Crystal & Symmetry & Functional & Result \\
\hline
CuGe₄Te₄ & P-43m & r2SCAN & volumetric mass density 6.30 g/cm^3; energy relative to competing phases 217 meV per atom; crystal binding energy relative to isolated atoms 3.03 eV/atom; electronic DOS g(EF) 0.59 per eV per atom \\
Fe₃Ge & Fm-3m & r2SCAN & formation enthalpy -0.01 eV/atom \\